First-principles data

AlC (space group P6_3/mmc, #194) | r²SCAN | formation energy per atom 0.3 eV/atom
YScInN3 (space group Imm2, #44) | GGA-PBE | formation energy per atom -1.1 eV/atom